First-principles data

hydroxylated α-Al2O3(0001), with 15.3 bridging OH per nm², reaction O-H* + O-Al(OiPr)2* → (O)2Al(OiPr)* + iPrOH (later ligand exchange; following O-H* + Al(OiPr)3 → O-Al(OiPr)2* + iPrOH; the grafted Al is bonded to one O and two OH of the surface), 1.37 nm² cell; r2SCAN+rVV10 (remark: charges from the smooth valence density); QTAIM charge on the reacting H atom at the transition state 0.63 e; QTAIM charge on the reacting Al atom at the transition state 2.50 e
β-Si3N4(0001) surface with 6.0 NH2/nm² and 6.0 NH/nm², reaction N-H* + Ni(iPr-amd)2 → N-Ni(iPr-amd)* + HiPr-amd (first ligand exchange; iPr-amd = N,N'-diisopropylacetamidinato), lateral cell area of 1.50 nm²; r2SCAN+rVV10; q_Bader of the reacting H atom at the TS 0.52 e; q_Bader of the reacting Ni atom at the TS 1.17 e
α-cristobalite SiO2(101) terminated by 4.9 non-geminal single silanol groups per nm², reaction O-H* + CoCp(CO)2 → O-Co(CO)2* + CpH (first ligand exchange), lateral cell area of 1.63 nm²; r2SCAN+rVV10; q_Bader of the reacting H atom at the TS 0.15 e; q_Bader of the reacting Co atom at the TS 0.76 e